Calculated properties

formula	case	functional	remark	segregation energy at the preferred site with respect to the substitutional position in bulk Rh (negative = exothermic) [eV]
Rh (fcc) sigma-9 (114)[1-10] symmetric tilt boundary containing F	one segregated atom for every 1.23 nm² of boundary	GGA-PBEsol	the same calculation in r2SCAN missed its lab check	-0.88